Calculated properties

clean W(110), reaction AlMe2(OiPr) → AlC4H10O* + CH3* (AlMe2(OiPr) = isopropoxodimethylaluminium) at a full inhibitor layer of aniline (bound by aniline → C6H6N* + ½ H2; 2.7 per nm²), lateral cell area: 1.48 nm²
functional: r2SCAN+rVV10
remark: not checked against measurements; an unconfirmed saddle; the inhibitors move aside, over an unknown barrier; the top may be a constrained point on the way into the layer
apparent barrier (transition state vs. separated reactants): -0.24 eV
activation energy E<sub>a</sub> referenced to the adsorbed state: 1.11 eV
transition-state destabilization by the inhibitor (positive if raised), inhibited minus uninhibited surface at their respective best sites: 2.74 eV

non-crystalline Al<sub>2</sub>O<sub>3</sub> with 7.2 surface OH groups per square nanometer, reaction O-H* + AlMe2(OiPr) → O-AlMe2* + iPrOH (AlMe2(OiPr) = isopropoxodimethylaluminium) at a full inhibitor layer of (dimethylamino)trimethylsilane (bound by SiMe3(NMe2) + H* → SiC3H9* + C2H7N; 2.7 per nm²), lateral cell area: 1.11 nm²
functional: HSE06-D3(BJ)//r2SCAN+rVV10
remark: not checked against measurements; one patch of a glass that a learned potential made; the slab has a lower form; the top may be a constrained point on the way into the layer
apparent barrier (transition state vs. separated reactants): -0.21 eV
activation energy E<sub>a</sub> referenced to the adsorbed state: 1.09 eV

non-crystalline HfO<sub>2</sub> with 6.7 surface OH groups per square nanometer, reaction O-H* + HfCl4 → O-HfCl3* + HCl at a full inhibitor layer of butyltrihydroxysilane (bound by Si(nBu)(OH)3 + OH* → SiC4H11O3* + H2O; 4.2 per nm²), less one molecule per cell,, lateral cell area: 1.19 nm²
functional: r2SCAN+rVV10
remark: not checked against measurements; from a constrained structure, not a true saddle; one patch of a glass that a learned potential made; the reference layer relaxed to a lower form
apparent barrier (transition state vs. separated reactants): -0.57 eV
activation energy E<sub>a</sub> referenced to the adsorbed state: 1.04 eV
transition-state destabilization by the inhibitor (positive if raised), inhibited minus uninhibited surface at their respective best sites: 1.08 eV

non-crystalline SiO<sub>2</sub> with 4.1 surface OH groups per square nanometer, reaction O-H* + Ru(EtCp)2 → O-Ru(EtCp)* + EtCpH (Ru(EtCp)2 = bis(ethylcyclopentadienyl)ruthenium) at a full inhibitor layer of (dimethylamino)dimethyl(octyl)silane (bound by SiMe2(nOct)(NMe2) + H* → SiC10H23* + C2H7N; 2.8 per nm²), lateral cell area: 1.45 nm²
functional: rev-vdW-DF2//r2SCAN+rVV10
remark: not checked against measurements; from a constrained structure, not a true saddle; one patch of a glass that a learned potential made; the slab has a lower form
apparent barrier (transition state vs. separated reactants): 6.85 eV
activation energy E<sub>a</sub> referenced to the adsorbed state: 7.89 eV

clean Ru(0001), reaction Ru-[C4H10Si]* + HfCl4 → Ru-HfCl3* + [C4H10Si]Cl at a full inhibitor layer of butylsilane (bound by SiH3(nBu) → SiC4H10* + H2; 6.3 per nm²), lateral cell area: 1.57 nm²
functional: rev-vdW-DF2//r2SCAN+rVV10
remark: not checked against measurements; from a constrained structure, not a true saddle; the reference layer relaxed to a lower form
apparent barrier (transition state vs. separated reactants): 4.64 eV
activation energy E<sub>a</sub> referenced to the adsorbed state: 4.94 eV

OH-terminated disordered RuO<sub>2</sub> layer on Ru(0001) at 3.8 OH/nm², modelling native ruthenium oxide, reaction O-H* + Hf(NMe2)4 → O-Hf(NMe2)3* + HNMe2 (Hf(NMe2)4 = tetrakis(dimethylamido)hafnium) at a full inhibitor layer of acetylacetone (enol) (bound by Hacac + OH* → C5H7O2* + H2O; 2.5 per nm²), less one molecule per cell,, lateral cell area: 1.57 nm²
functional: r2SCAN+rVV10
remark: not checked against measurements; an unconfirmed saddle; one patch of a glass that a learned potential made; other bonds change too
apparent barrier (transition state vs. separated reactants): -1.64 eV
transition-state destabilization by the inhibitor (positive if raised), inhibited minus uninhibited surface at their respective best sites: 1.69 eV

clean Cu(111), reaction Ta(NtBu)(NMe2)3 → Ta(NtBu)(NMe2)2* + NMe2* (Ta(NtBu)(NMe2)3 = (tert-butylimido)tris(dimethylamido)tantalum) at a full inhibitor layer of aniline (bound by aniline → C6H6N* + ½ H2; 5.4 per nm²), less one molecule per cell,, lateral cell area: 1.48 nm²
functional: r2SCAN+rVV10
remark: not checked against measurements; a surface atom is drawn up, over an unknown barrier; from a constrained structure, not a true saddle; the inhibitors move aside, over an unknown barrier
apparent barrier (transition state vs. separated reactants): 2.46 eV
activation energy E<sub>a</sub> referenced to the adsorbed state: 3.17 eV
transition-state destabilization by the inhibitor (positive if raised), inhibited minus uninhibited surface at their respective best sites: 3.85 eV

bare TiN(100), reaction RuCpEt(CO)2 → Ru(C5H5)(CO)2* + Et* (RuCpEt(CO)2 = dicarbonyl(cyclopentadienyl)(ethyl)ruthenium) at a full inhibitor layer of butanethiol (bound by BuSH → C4H9S* + ½ H2; 5.6 per nm²), less one molecule per cell,, 1.78 nm² cell
functional: rev-vdW-DF2//r2SCAN+rVV10
remark: not checked against measurements; from a constrained structure, not a true saddle; the inhibitors move aside, over an unknown barrier; the reference layer relaxed to a lower form
apparent barrier (transition state vs. separated reactants): 3.71 eV
transition-state destabilization by the inhibitor (positive if raised), inhibited minus uninhibited surface at their respective best sites: 3.77 eV

rutile SnO<sub>2</sub>(110), hydroxylated (terminal OH: 4.7 nm⁻², bridging OH: 4.7 nm⁻²), reaction O-[C3H9Si]* + MoCl5 → O-MoCl4* + [C3H9Si]Cl at a full inhibitor layer of (dimethylamino)trimethylsilane (bound by SiMe3(NMe2) + H* → SiC3H9* + C2H7N; 2.3 per nm²), less one molecule per cell,, lateral cell area: 1.29 nm²
functional: HSE06-D3(BJ)//r2SCAN+rVV10
remark: not checked against measurements; a higher saddle may lie on the way; an unconfirmed saddle; sensitive to the slab's thickness
apparent barrier (transition state vs. separated reactants): 2.29 eV
activation energy E<sub>a</sub> referenced to the adsorbed state: 3.88 eV

a-Si<sub>3</sub>N<sub>4</sub> with 4.3 NH<sub>2</sub>/nm² and 4.3 NH/nm², reaction Ru(tmm)(CO)3 → Ru(tmm)(CO)2* + CO (Ru(tmm)(CO)3 = tricarbonyl(trimethylenemethane)ruthenium) at a full inhibitor layer of pinacolborane (bound by HBpin + H* → BC6H12O2* + H2; 1.7 per nm²), less one molecule per cell,, lateral cell area: 1.16 nm²
functional: optB88-vdW//r2SCAN+rVV10
remark: not checked against measurements; an unconfirmed saddle; its edge-sharing tetrahedra may be unusually reactive; one patch of a glass that a learned potential made; the slab has a lower form
apparent barrier (transition state vs. separated reactants): 0.60 eV
activation energy E<sub>a</sub> referenced to the adsorbed state: 1.57 eV
transition-state destabilization by the inhibitor (positive if raised), inhibited minus uninhibited surface at their respective best sites: -0.11 eV

clean Mo(110), reaction MoF6 → MoF4* + F* + F* at a full inhibitor layer of butylphosphonic acid (bound by BuPO3H2 → PC4H10O3* + ½ H2; 5.9 per nm²), less one molecule per cell,, lateral cell area: 1.54 nm²
functional: r2SCAN+rVV10
remark: not checked against measurements; its electronic state is in doubt; other bonds change too; the reference layer relaxed to a lower form; the top may be a constrained point on the way into the layer
apparent barrier (transition state vs. separated reactants): 0.46 eV

hydroxylated wurtzite ZnO(0001), with 5.6 bridging OH per nm², reaction O-H* + MoF6 → O-MoF5* + HF (with that O pulled off the surface in the product's settled form), 1.08 nm² cell
functional: HSE06-D3(BJ)//r2SCAN+rVV10
remark: r2SCAN+rVV10 missed its lab check on barriers; the polar slab has an unscreened field; the saddle may be that of another motion
apparent barrier (transition state vs. separated reactants): -2.40 eV
largest local barrier along the path, from an on-path minimum: 1.33 eV

hydroxylated m-ZrO<sub>2</sub>(-111) with 4.5 bridging OH/nm², reaction O-H* + Zr(NMe2)4 → O-Zr(NMe2)3* + HNMe2 (Zr(NMe2)4 = tetrakis(dimethylamido)zirconium) at a full inhibitor layer of acetylacetone (enol) (bound by Hacac + OH* → C5H7O2* + H2O; 3.0 per nm²), lateral cell area: 1.33 nm²
functional: r2SCAN+rVV10
remark: not checked against measurements; the inhibitors move aside, over an unknown barrier
apparent barrier (transition state vs. separated reactants): 1.94 eV
activation energy E<sub>a</sub> referenced to the adsorbed state: 2.61 eV
transition-state destabilization by the inhibitor (positive if raised), inhibited minus uninhibited surface at their respective best sites: 4.52 eV
reaction energy from the separated reactants to the adsorbed products: 1.82 eV
energy of the separated products relative to the separated reactants: 0.88 eV

native oxide of Co metal (wurtzite CoO(0001) model, 5.7 bridging OH groups per nm²), reaction O-H* + Hf(NMe2)4 → O-Hf(NMe2)3* + HNMe2 (Hf(NMe2)4 = tetrakis(dimethylamido)hafnium) at a full inhibitor layer of ethanol (bound by EtOH + OH* → C2H5O* + H2O; 5.7 per nm²), less one molecule per cell,, lateral cell area: 1.40 nm²
functional: rev-vdW-DF2//r2SCAN+rVV10
remark: not checked against measurements; this method nearly closes the oxide's gap
apparent barrier (transition state vs. separated reactants): 1.17 eV
activation energy E<sub>a</sub> referenced to the adsorbed state: 1.73 eV
reaction energy from the separated reactants to the adsorbed products: 0.23 eV
energy of the separated products relative to the separated reactants: 0.16 eV

clean c-TaN(100), distorted, reaction Ta(NMe2)5 → Ta(NMe2)4* + NMe2* (Ta(NMe2)5 = pentakis(dimethylamido)tantalum) at a full inhibitor layer of acetic acid (bound by AcOH → C2H3O2* + ½ H2; 5.2 per nm²), less one molecule per cell,, lateral cell area: 1.54 nm²
functional: r2SCAN+rVV10
remark: not checked against measurements; from a constrained structure, not a true saddle; the ideal slab's distortion is peculiar to this cell
apparent barrier (transition state vs. separated reactants): 0.44 eV
activation energy E<sub>a</sub> referenced to the adsorbed state: 1.65 eV
transition-state destabilization by the inhibitor (positive if raised), inhibited minus uninhibited surface at their respective best sites: 3.17 eV

amorphous WO3 with 4.1 OH per nm² (a model of tungsten's native oxide), reaction [C4H9O3P]H* + MoO2Cl2 → [C4H9O3P]MoO2Cl* + HCl at a full inhibitor layer of butylphosphonic acid (bound by BuPO3H2 + OH* → PC4H10O3* + H2O; 1.4 per nm²), 1.46 nm² cell
functional: ωB97M-V//r2SCAN+rVV10
remark: not checked against measurements; one patch of a glass that a learned potential made
apparent barrier (transition state vs. separated reactants): -0.08 eV
activation energy E<sub>a</sub> referenced to the adsorbed state: 0.62 eV
reaction energy from the separated reactants to the adsorbed products: -0.50 eV
energy of the separated products relative to the separated reactants: -0.16 eV